Calculated properties

- Cu2ZnGeTe3S (Cm): HSE06, harmonic HSE06 zero-point energy 27.1 meV atom⁻¹, minimum phonon frequency over cell-doubling q-points from HSE06 (negative values denote imaginary frequencies) 40 cm⁻¹, HSE06 maximum phonon frequency ω_max 334 cm⁻¹, average Te force constant calculated with the HSE06 hybrid functional 126 N/m, average vibrational frequency of Te (HSE06) 117 cm⁻¹
- CuFeO₃ (R3̄): HSE06, harmonic HSE06 zero-point energy 68.8 meV atom⁻¹, minimum phonon frequency over cell-doubling q-points from HSE06 (negative values denote imaginary frequencies) 132 cm⁻¹, HSE06 maximum phonon frequency ω_max 663 cm⁻¹, HSE06 rms displacement of O along one axis at 0 K 0.0519 angstrom, average O force constant calculated with the HSE06 hybrid functional 204 N/m, HSE06 rms displacement of O along one axis at 298 K 0.068 angstrom
- tetragonal spinel copper(II) chromite: HSE06, harmonic HSE06 zero-point energy 74.4 meV atom⁻¹, minimum phonon frequency over cell-doubling q-points from HSE06 (negative values denote imaginary frequencies) 66 cm⁻¹, HSE06 maximum phonon frequency ω_max 697 cm⁻¹, HSE06 rms displacement of O along one axis at 0 K 0.0492 angstrom, average O force constant calculated with the HSE06 hybrid functional 243 N/m, HSE06 rms displacement of O along one axis at 298 K 0.065 angstrom